| Compound | Space group | System | Functional | Remark | Result | lab value |
|---|---|---|---|---|---|---|
| stannite Cu2ZnGeS4 | I-42m | Au substituting for Zn, 1 in 5 | r2SCAN+rVV10 | - | calculated widest band gap in the vicinity of the Fermi level 0.818 eV; calculated E_gap (HOMO-LUMO) 0.000 eV | undoped Cu2ZnGeS4 (stannite, I-42m): band gap = 2.25 eV (300 K, direct) |
| perovskite YCrO3 | - | (001) slab, 7.8 Å film | PBEsol | not the ground state | specific surface energy 1.67 J/m2 | - |
| Ca2AuZn2As3 | No. 194 | Sb_As (3-fold site), 1 in 18 | MACE-MPA-0 (machine-learned potential) | - | ΔE_sub 0.49 eV | - |
| Pt4GaSn | No. 123 | (101) slab, 13.7 Å film | r2SCAN | - | average nearest-neighbor distance 2.529 Å; geometric slab thickness excluding atomic radii 11.62 Å; minimum interatomic distance 2.447 Å | - |
| La2Rh2In3 | No. 12 | (100) slab, 14.1 Å film | HSE06 | - | density of states within about 0.2 eV of the Fermi energy 0.604 states/eV per atom | - |
| TiNbO4 | No. 51 | (100) slab, 5.8 Å film | r2SCAN+D3(BJ) | - | maximum local spin moment 0.242 μB | - |
| La6Pt4CuAuIn6 | No. 189 | - | r2SCAN | - | formation energy -0.97 eV/atom | - |
| Ni4Cu4Zn | No. 139 | (001) slab, 7.1 Å film | vdW-DF3-opt1 | - | workfunction 5.07 eV | - |
| MoCo2 | - | (001)-cut slab, about 8 Å thick ({0001} on the underlying hexagonal axes), with Ni for the outermost Co | HISS | doubtful | workfunction 4.81 eV | - |
| Cs2PtCl4 | No. 123 | Cu_Pt, 1 in 4 | PBEsol | - | total magnetic moment per cell 1 μB; maximum local spin moment 0.485 μB | - |
| ScFeIrRh | F-43m | - | r2SCAN | - | bulk modulus 189 GPa | - |
| W3MoSe8 | No. 187 | S_Se (site 4 of 4), 1 in 24 | r2SCAN+D3(BJ) | - | lattice parameter along the a axis 3.294 Å; c 26.07 Å; ⟨dNN⟩ (dopant site, 3-fold coordination) 2.407 Å; relative variation of the volume per atom -0.521 % | - |
| TiFe2Rh | - | (110)-cut slab, about 8 Å thick, with Os for the outermost Fe | BLYP | - | calculated energy band gap 0.00 eV | - |
| Al5NAs4 | No. 8 | (010) slab, 7.7 Å film | vdW-DF3-opt2 | - | E_vac − E_CBM 4.18 eV | - |
| Ti5Se4 | No. 87 | Nb_Ti (7-fold site), 1 in 15 | PBEsol | - | ΔE_sub 0.57 eV | - |
| CoPt8 | I4/mmm | (110) surface, 11.7 Å film | GAM | - | density of states within about 0.2 eV of the Fermi energy 1.284 states/eV per atom; degree of spin polarisation around EF -41.27 %; maximum local spin moment 2.259 μB | - |
| RhPtNi2 | No. 99 | - | PBEsol+DMFT | - | long-time d-shell moment in the paramagnet (maximum over sites) 0.317 μB; max. instantaneous d moment 1.265 μB; quasiparticle mass enhancement 1.661 | - |
| MnPdNiAu | I-4m2 | Li substituting for Ni, 1 in 8 | r2SCAN+rVV10 | doubtful | density of states within about 0.4 eV of the Fermi energy 0.625 states/eV per atom; degree of spin polarisation around EF -6.55 %; total magnetic moment per cell 0.952 μB; maximum local spin moment 4.192 μB | - |
| Hf2Pt2S3Se5 | - | neutral S-on-Pt antisite in a sheet, 36-atom cell, from the pure elements | HSE06 | - | defect formation enthalpy ΔHf 3.07 eV | - |
| Ba2CuZn | No. 38 | - | PBEsol | - | transverse wave speed cT in a polycrystalline solid 1.186 km/s; Debye temperature from elastic constants 124.6 K | - |
| V4C3Si | No. 194 | - | r2SCAN | - | density of states within about 0.4 eV of the Fermi energy 0.610 states/eV per atom | - |
| ilmenite-type NiTiO3 | - | - | r2SCAN+rVV10 | not the ground state | maximum local spin moment 1.653 μB | ordered moment = 2.2 μB (trigonal, for Ni, 4.2 K) |
| NiGeO3 | No. 148 | (0001) slab, 4.5 Å film | r2SCAN+rVV10 | - | maximum local spin moment 1.587 μB | - |
| KNaLiAu3P2 | No. 160 | - | r2SCAN | - | formation energy -0.48 eV/atom | - |
| MgAg6Bi | No. 187 | Bi_Ag⁰ (site 2 of 2), 24-atom cell | r2SCAN | - | density of states within about 0.4 eV of the Fermi energy 0.292 states/eV per atom | - |
| HfZrSn2S8 | - | (100) film, about 12 Å thick, with Se for the outermost S | PBEsol | - | average nearest-neighbor distance 2.462 Å; out-of-plane distance between the outermost atoms 11.94 Å; distance from a substituted site to the nearest host atom in the film 2.503 Å | - |
| Cs3Ag2Cl3IBr | No. 119 | - | r2SCAN | - | volume per atom 39.2 A^3/atom | - |
| La6Sc3PdIr11Sb9 | No. 21 | - | optPBE-vdW | - | density of states within about 0.4 eV of the Fermi energy 0.665 states/eV per atom | - |
| VPd5As | No. 123 | Ag_Pd (11-fold site), 1 in 20 | HSE06 | - | density of states within about 0.4 eV of the Fermi energy 0.250 states/eV per atom; degree of spin polarisation around EF 29.97 %; total magnetic moment per cell 9.642 μB; maximum local spin moment 2.495 μB | - |
| TaRu2Ge | - | (100)-cut slab, about 8 Å thick (on the ordered crystal's own axes), with Fe for the outermost Ru | LDA | - | workfunction 4.65 eV | - |
| Ge2HfTiO6 | R3m | - | HISS | - | calculated energy band gap 4.02 eV | - |
| AgCu2Al2 | No. 127 | Al_Ag⁰, 40-atom cell | rev-vdW-DF2 | - | density of states within about 0.4 eV of the Fermi energy 0.294 states/eV per atom | - |